We ran HSE06-D3(BJ) on r2SCAN+rVV10 geometries on one N2 molecule on free-standing monolayer 1H-MoS2 with a vacancy of one Mo and three of its S neighbours (cut from the upper face) (remark: r2SCAN+rVV10 missed its lab check on the few such cases measured; the defect has reconstructed, with an atom moved to another site) and found that its adsorption energy (in its physisorption well on the upper side, negative if bound) is -0.207 eV.
When the reaction GaCl(g) → GaCl* (adsorption of a growth species) on clean InAs (110) (1.57 nm² supercell) is calculated with HSE06-D3(BJ)//r2SCAN+rVV10 (remark: not checked against measurements), the adsorption energy (negative if bound) is -1.47 eV.